Sc$_3$Ta$_3$Al$_2$N$_2$ [Amm2, no. 38], +1% [100] uniaxial strain by DFT-PBEsol -> density of electronic states g(E) within roughly 0.2 eV on either side of the Fermi level 0.591 states/eV per atom, energy relative to the unstrained structure 1.025 meV/atom, uniaxial stress σ (positive in tension) 2.082 GPa
PtCu3 [R-3m], on the lattice of CoCu3 by DFT-PBE -> density of electronic states g(E) within roughly 0.2 eV on either side of the Fermi level 0.298 states/eV per atom, average v$_F$ 9.408 10⁵ m/s
NbSnS$_2$Se$_2$, two-dimensional crystal by DFT (LDA) -> density of electronic states g(E) within roughly 0.2 eV on either side of the Fermi level 0.408 states/eV per atom
W$_2$MoCo [Fm$\bar{3}$m, no. 225], -0.8% [111] uniaxial strain by DFT-PBEsol -> density of electronic states g(E) within roughly 0.2 eV on either side of the Fermi level 0.989 states/eV per atom, spin polarization near the Fermi level -20.52 %, maximum local spin moment 1.114 μB, energy relative to the unstrained structure 1.045 meV/atom, uniaxial stress σ (positive in tension) -2.875 GPa
CoPd [Pm-3m], on the lattice of CoFe by DFT-PBEsol -> density of electronic states g(E) within roughly 0.2 eV on either side of the Fermi level 1.447 states/eV per atom, C11 325.8 GPa, C12 469.5 GPa, C44 227.9 GPa, maximum local spin moment 1.847 μB [measured: unstrained CoPd (phase not stated): ordered moment = 2 μB (for Co, neutron diffraction)]
Ni$_3$Cu$_3$Al$_2$ [P$\bar{4}$m2, no. 115] by DFT-PBEsol -> density of electronic states g(E) within roughly 0.2 eV on either side of the Fermi level 0.332 states/eV per atom, shear modulus (VRH average) 79.59 GPa, Hill-averaged Young's modulus 207.9 GPa, C11 248.1 GPa, C12 133.4 GPa, C13 154.4 GPa
delta2-MoN by PBE+rVV10L -> density of electronic states g(E) within roughly 0.2 eV on either side of the Fermi level 0.828 states/eV per atom
AlSb [Cm, no. 8], relaxed from P1 by DFT-PBEsol -> density of electronic states g(E) within roughly 0.2 eV on either side of the Fermi level 0.475 states/eV per atom
SrIr2 [Fd-3m], -3.6% uniaxial strain along [111], other dimensions held by optB88-vdW -> density of electronic states g(E) within roughly 0.2 eV on either side of the Fermi level 0.987 states/eV per atom
SnHgSeTe [P4/mmm] by DFT-PBE -> density of electronic states g(E) within roughly 0.2 eV on either side of the Fermi level 0.245 states/eV per atom, average v$_F$ 7.963 10⁵ m/s
ZrMoN$_2$ [P$\bar{6}$m2, no. 187] by DFT-PBEsol -> density of electronic states g(E) within roughly 0.2 eV on either side of the Fermi level 0.409 states/eV per atom, average v$_F$ 4.611 10⁵ m/s
ZrPtSSe$_3$ [P3m1, no. 156] by r2SCAN+rVV10 -> density of electronic states g(E) within roughly 0.2 eV on either side of the Fermi level 0.099 states/eV per atom
PtCu [Pm$\bar{3}$m, no. 221] by DFT-r2SCAN -> density of electronic states g(E) within roughly 0.2 eV on either side of the Fermi level 0.966 states/eV per atom, average v$_F$ 3.314 10⁵ m/s, ΔE relative to P3m1 -1.11 meV/atom
AgSbPCl [Amm2, no. 38], under an applied pressure of 1.5 GPa by r2SCAN+rVV10 -> density of electronic states g(E) within roughly 0.2 eV on either side of the Fermi level 0.183 states/eV per atom
MoNiSi$_4$ [R$\bar{3}$m, no. 166], under an applied pressure of 2 GPa by rev-vdW-DF2 (remark: doubtful) -> density of electronic states g(E) within roughly 0.2 eV on either side of the Fermi level 0.246 states/eV per atom
rocksalt HfN by DFT (LDA) -> density of electronic states g(E) within roughly 0.2 eV on either side of the Fermi level 0.288 states/eV per atom, average v$_F$ 11.39 10⁵ m/s
BaNbAg2Sb4 [P4mm] by DFT (LDA) -> density of electronic states g(E) within roughly 0.2 eV on either side of the Fermi level 0.382 states/eV per atom
WRuN [P4/nmm], +2.4% uniaxial strain along [100] by r2SCAN+SOC -> density of electronic states g(E) within roughly 0.2 eV on either side of the Fermi level 0.676 states/eV per atom, uniaxial stress σ (positive in tension) 10.93 GPa
ordered Mo$_{0.5}$W$_{0.5}$S$_3$ [P4mm, no. 99] by DFT-PBE (remark: doubtful) -> density of electronic states g(E) within roughly 0.2 eV on either side of the Fermi level 0.255 states/eV per atom
Pd$_2$Si [P6$_3$/mmc, no. 194] by SCAN -> density of electronic states g(E) within roughly 0.2 eV on either side of the Fermi level 0.426 states/eV per atom
NbReS$_3$Te [P3m1, no. 156] by DFT (LDA) -> density of electronic states g(E) within roughly 0.2 eV on either side of the Fermi level 0.581 states/eV per atom
Sn$_3$CdO$_4$ [P4mm, no. 99] by DFT (LDA) -> density of electronic states g(E) within roughly 0.2 eV on either side of the Fermi level 0.069 states/eV per atom
MoTaW$_2$ [Cmm2, no. 35], lattice fixed to that of TiTaW$_2$ by WC -> density of electronic states g(E) within roughly 0.2 eV on either side of the Fermi level 0.394 states/eV per atom, average v$_F$ 7.292 10⁵ m/s
WFePtNi [P4mm, no. 99] by DFT-PBE -> density of electronic states g(E) within roughly 0.2 eV on either side of the Fermi level 0.814 states/eV per atom, average v$_F$ 3.263 10⁵ m/s, spin polarization near the Fermi level -36.55 %, maximum local spin moment 2.900 μB